We ran PBE0-D3(BJ)//ωB97X-D3(BJ) on the gas-phase dissociation ZrH(iPr)3 → ZrH(iPr)2 + iPr (remark: not checked against measurements) and found that its bond cleavage energy at 0 K is 2.65 eV.

We ran B2GP-PLYP-D3(BJ)//ωB97X-D3(BJ) on the gas-phase dissociation MnCp(CO)2(NH3) → MnCp(CO)(NH3) + CO (remark: not checked against measurements; the double hybrid and the other functionals disagree; a ground state's spin is unsure; spin-contaminated) and found that its bond cleavage energy at 0 K is 2.98 eV.

We ran CCSD(T)//ωB97X-D3(BJ) on the gas-phase dissociation B(OEt)3 → B(OEt)2 + OEt (remark: not checked against measurements; a structure keeps a stray imaginary mode) and found that its bond cleavage energy at 0 K is 5.84 eV.

We ran B2GP-PLYP-D3(BJ)//ωB97X-D3(BJ) on the gas-phase dissociation TaO(OH)(OtBu)2 → Ta(OH)(OtBu)2 + O (remark: not checked against measurements) and found that its bond cleavage energy at 0 K is 8.08 eV.

When the gas-phase dissociation BCl2(iPr-amd) → BCl2 + iPr-amd (iPr-amd: N,N'-diisopropylacetamidinato) is calculated with ωB97M-V//ωB97X-D3(BJ) (remark: not checked against measurements), the bond cleavage energy at 0 K is 5.50 eV.

We ran CCSD(T)//ωB97X-D3(BJ) on the gas-phase dissociation In(MeCp)Me → InMe + MeCp (remark: not checked against measurements) and found that its bond cleavage energy at 0 K is 1.13 eV.

When the gas-phase dissociation P(NEtMe)2(OH) → P(NEtMe)(OH) + NEtMe is calculated with PBE0-D3(BJ)//ωB97X-D3(BJ) (remark: not checked against measurements), the bond cleavage energy at 0 K is 2.89 eV.

When the gas-phase dissociation Ti(OMe)4(AsH3) → Ti(OMe)3(AsH3) + OCH3 is calculated with r²SCAN-D4//ωB97X-D3(BJ) (remark: not checked against measurements), the bond cleavage energy at 0 K is 4.19 eV.

When the gas-phase dissociation CoCp(C4H6) → Co(C4H6) + Cp (ligand: butadiene) is calculated with B2GP-PLYP-D3(BJ)//ωB97X-D3(BJ) (remark: not checked against measurements; the double hybrid and the other functionals disagree; a ground state's spin is unsure), the bond cleavage energy at 0 K is 5.46 eV.

We ran ωB97M-V//ωB97X-D3(BJ) on the gas-phase dissociation Pd(NH2)(hfac) → Pd(hfac) + NH2 (hfac: hexafluoroacetylacetonato) (remark: not checked against measurements) and found that its bond cleavage energy at 0 K is 1.94 eV.

We ran r²SCAN-D4//ωB97X-D3(BJ) on the gas-phase dissociation BCl2(hfac) → BCl(hfac) + Cl (hfac: hexafluoroacetylacetonato) (remark: not checked against measurements) and found that its bond cleavage energy at 0 K is 2.59 eV.

We ran CCSD(T)//ωB97X-D3(BJ) on the gas-phase dissociation Ti(MeCp)H3 → TiH3 + MeCp (remark: not checked against measurements; some of this molecule's thresholds have a large triples correction) and found that its bond cleavage energy at 0 K is 4.29 eV.

We ran CCSD(T)//ωB97X-D3(BJ) on the gas-phase dissociation ZnHPh → ZnPh + H (remark: not checked against measurements) and found that its bond cleavage energy at 0 K is 3.40 eV.

We ran CCSD(T)//ωB97X-D3(BJ) on the gas-phase dissociation Ir(Me-amd) → Ir + Me-amd (Me-amd: N,N'-dimethylacetamidinato) (remark: not checked against measurements; includes a large, rough spin-orbit shift) and found that its bond cleavage energy at 0 K is 3.18 eV.

When gas-phase Ge(2-propyl)Cl3 → GeCl3 + 2-propyl is calculated with CCSD(T)//ωB97X-D3(BJ) (remark: not checked against measurements), the bond cleavage energy at 0 K is 3.30 eV.

When the gas-phase dissociation NbO(OH)(OiPr)2 → Nb(OH)(OiPr)2 + O is calculated with PBE0-D3(BJ)//ωB97X-D3(BJ) (remark: not checked against measurements; a ground state's spin is unsure), the bond cleavage energy at 0 K is 7.74 eV.

We ran r²SCAN-D4//ωB97X-D3(BJ) on the gas-phase dissociation LaH(NMe2)2 → La(NMe2)2 + H (remark: not checked against measurements) and found that its bond cleavage energy at 0 K is 2.81 eV.

When the gas-phase dissociation TeH(OtBu) → TeH + OtBu is calculated with PBE0-D3(BJ)//ωB97X-D3(BJ) (remark: not checked against measurements), the bond cleavage energy at 0 K is 1.98 eV.

We ran CCSD(T)//ωB97X-D3(BJ) on the gas-phase dissociation 4-MeOC6H4NH2 → C7H8NO (SMILES COc1ccc([NH])cc1) + H (parent molecule: 4-methoxyaniline) (remark: not checked against measurements) and found that its bond cleavage energy at 0 K is 3.74 eV.

We ran r²SCAN-D4//ωB97X-D3(BJ) on the gas-phase dissociation Te(OH)(OtBu) → Te(OH) + OtBu (remark: not checked against measurements) and found that its bond cleavage energy at 0 K is 2.31 eV.

When the gas-phase dissociation Hf(NHMe)(NMe2)3 → Hf(NMe2)3 + NHMe is calculated with ωB97M-V//ωB97X-D3(BJ) (remark: not checked against measurements), the bond cleavage energy at 0 K is 4.36 eV.

When the gas-phase dissociation YCl3(py) → YCl2(py) + Cl (py: pyridine) is calculated with PBE0-D3(BJ)//ωB97X-D3(BJ) (remark: not checked against measurements), the bond cleavage energy at 0 K is 5.16 eV.

We ran ωB97M-V//ωB97X-D3(BJ) on the gas-phase dissociation TiCl3(dmae) → TiCl3 + dmae (dmae: 2-dimethylaminoethoxo) (remark: not checked against measurements) and found that its bond cleavage energy at 0 K is 4.23 eV.

We ran B2GP-PLYP-D3(BJ)//ωB97X-D3(BJ) on the gas-phase dissociation BMe2Ph → BMe2 + Ph (remark: not checked against measurements) and found that its bond cleavage energy at 0 K is 4.98 eV.

When the gas-phase dissociation SnCl3(hfac) → SnCl2(hfac) + Cl (hfac: hexafluoroacetylacetonato) is calculated with B2GP-PLYP-D3(BJ)//ωB97X-D3(BJ) (remark: not checked against measurements), the bond cleavage energy at 0 K is 3.36 eV.

When the gas-phase dissociation PtMe3(NH2) → PtMe3 + NH2 is calculated with ωB97M-V//ωB97X-D3(BJ) (remark: not checked against measurements), the bond cleavage energy at 0 K is 2.54 eV.

When the gas-phase dissociation Fe(C2Me2)(CO)4 → Fe(CO)4 + MeC≡CMe (C2Me2: 2-butyne) is calculated with ωB97M-V//ωB97X-D3(BJ) (remark: not checked against measurements; the double hybrid and the other functionals disagree; a ground state's spin is unsure), the bond cleavage energy at 0 K is 0.99 eV.

We ran ωB97M-V//ωB97X-D3(BJ) on the gas-phase dissociation Fe(acac)3 → Fe(acac)2 + acac (acac: acetylacetonato) (remark: not checked against measurements) and found that its bond cleavage energy at 0 K is 2.08 eV.

We ran B2GP-PLYP-D3(BJ)//ωB97X-D3(BJ) on the gas-phase dissociation Se(NH2)(NHtBu) → Se(NHtBu) + NH2 (remark: not checked against measurements) and found that its bond cleavage energy at 0 K is 2.14 eV.

When the gas-phase dissociation CoCp(chd) → CoCp + chd (chd: 1,3-cyclohexadiene) is calculated with r²SCAN-D4//ωB97X-D3(BJ) (remark: not checked against measurements), the bond cleavage energy at 0 K is 3.22 eV.

We ran r²SCAN-D4//ωB97X-D3(BJ) on the gas-phase dissociation TeCl(NHtBu) → TeCl + NHtBu (remark: not checked against measurements) and found that its bond cleavage energy at 0 K is 2.10 eV.

When the gas-phase dissociation Te(NH2)(OtBu) → Te(NH2) + OtBu is calculated with ωB97M-V//ωB97X-D3(BJ) (remark: not checked against measurements), the bond cleavage energy at 0 K is 2.35 eV.